Calculated properties

| Formula | Space group | Functional | Average distance from the Se site to its 3 nearest neighbors [Å] |
|---|---|---|---|
| monoclinic Mo2VSe6 | C2/m | rev-vdW-DF2 | 2.543 |
| monoclinic Ni4Mo3WSe16 | C2 | r²SCAN | 2.474 |
| monoclinic C5H10F6N2O4Se2 | P21/c | rVV10 | 1.705 |
| MoSe2 | C2/m | r²SCAN+rVV10 | 2.562 |